Calculated properties

According to PBEsol, ZrMoN2 (space group P-6m2, No. 187) has a density of states within about 0.2 eV of the Fermi level of 0.542 states/eV per atom, a mean Fermi velocity of 2.620 10⁵ m/s, a shear modulus (Hill average) of 136.2 GPa, a Young's modulus (Hill average) of 355.4 GPa, an elastic constant C11 of 488.0 GPa and an elastic constant C12 of 200.2 GPa.

At the PBEsol level, RbMg4SbBi2 (space group P4/mmm) (remark: doubtful) shows a static dielectric constant of 17.8.

According to r2SCAN+D3(BJ), YZnPS (space group R-3m, No. 166) has a formation energy of -1.41 eV/atom.

According to r2SCAN+rVV10, PtSeTe (space group P2_1/m, No. 11) has a volume of 22.9 Å³/atom.

At the HSE06 level, Ga3AlP3Sb (space group R3m) shows a highest zone-centre vibration of the computed cell of 408.4 cm⁻¹.

According to HSE06, Cu4Si2Te5S (space group Cm, No. 8) has a volume of 24.7 Å³/atom.

According to HSE06, Mg3BN3 (space group P4/mmm) has a theoretical smallest direct gap of 1.583 eV.

According to HSE06+D3(BJ), LaFClI (space group R3m, No. 160) has a formation energy of -3.09 eV/atom.

At the HSE06 level, B2AsSb (space group R3m, No. 160) (-3% strain applied along the [1-100] axis) shows a theoretical band gap of 0.81 eV.

At the PBEsol level, calcium metaborate (CaB2O4) (space group Cccm, No. 66) (remark: without LO-TO splitting) shows a highest zone-center phonon of 1233 cm-1.

At the DD-PBE0 level, zinc silicate phase III shows a theoretical band gap of 6.30 eV. Experimentally, Zn2SiO4 (willemite, R-3) has a band gap of 5.4 eV.

At the PBEsol level, HfZr2As4 (space group I-42d) shows a volume of 18.7 Å³/atom.

At the PBEsol level, SrCaNI (space group P-3m1) (-1% biaxial strain in the (0001) plane) (remark: without LO-TO splitting) shows a highest zone-center phonon of 448 cm-1.

According to GW (G0W0 from r2SCAN), Pb4Cd2S3Se3 (space group C2/m, No. 12) (+1.5% strain applied along the [010] axis) has a theoretical smallest direct gap of 1.136 eV.

At the PET-OMat-S (machine-learned potential) level, BaMg6In2 (space group P4/mmm) shows a formation energy of -0.16 eV/atom.

At the r2SCAN+D4 level, RbAg3Te2 (space group P-3m1) shows a formation energy of -0.37 eV/atom.

According to GW (G0W0 from r2SCAN), H2InCl5 (space group P1, No. 1) (in the unit cell of H2GaCl5) has a theoretical band gap of 6.46 eV.

At the HSE06 level, SnMoS2Se2 (space group P-6m2) (on the lattice of TiMoS2Se2) shows a theoretical band gap of 0.70 eV.

At the PET-OMAD-S (machine-learned potential) level, Cd4Hg4S7Se (space group P3m1, No. 156) shows a lowest optical phonon at the zone centre (negative if imaginary) of 14.29 cm⁻¹.

At the PBEsol level, Mg3Mn2HgS6 (space group P3m1, No. 156) (remark: not the ground state; doubtful) shows an electron effective mass of 0.28 m_e.

At the r²SCAN level, ordered Mg0.5Zn0.5O (space group P4/mmm, No. 123) (+1.5% strain applied along the [110] axis) shows a volume of 9.6 Å³/atom.

According to r²SCAN, Cu2Al2S3Te (space group C2, No. 5) ((100) biaxial strain, ε = +1.5%) has a volume of 20.6 Å³/atom.

According to HSE03, IrCo2AlGa2 (space group I4mm, No. 107) has a density of states within about 0.4 eV of the Fermi level of 0.317 states/eV per atom, a spin polarisation near the Fermi level of -33.53 % and a largest spin moment on one atom of 1.333 μB.

At the MACE-MPA-0 (machine-learned potential) level, LiYPdSi (space group F-43m, No. 216) shows a volume of 16.9 Å³/atom.

At the PBEsol level, ordered Mo0.75W0.25O3 (space group Pm, No. 6) (remark: doubtful: the cell and its end members may not have kept one structure) shows an energy of mixing from WO3 and MoO3 in the Pbcm structure of 2.069 meV/atom.

According to HSE06, In2SnS (space group I-42d, No. 122) ((001) biaxial strain, ε = +0.75%) has an energy relative to the unstrained cell of 0.769 meV/atom and a mean in-plane stress, positive in tension of 0.497 GPa.

According to PET-OMAD-S (machine-learned potential), LaRu2BGe2 (space group P4/mmm, No. 123) (remark: without LO-TO splitting) has a highest zone-center phonon of 557 cm-1.

At the LDA level, Pb2Cd2S3Te (space group Pm, No. 6) shows a bulk modulus of 37 GPa.

According to vdW-DF3-opt2, Nb3W (space group Pm-3n, No. 223) has a density of states within about 0.4 eV of the Fermi level of 1.206 states/eV per atom.

According to optB86b-vdW, Sr2CuO4 (space group I4/mmm, No. 139) (P = 8 GPa) has a volume of 12.4 Å³/atom.

According to HSE06, Ba2RuRhGe2 (space group P-4m2, No. 115) (remark: doubtful: it relaxed to a cell whose proportions differ from the given one's by over 8%) has a bulk modulus of 24 GPa.

According to r²SCAN, Ga4Al2BSb7 (space group R3m, No. 160) has a formation energy of -0.08 eV/atom.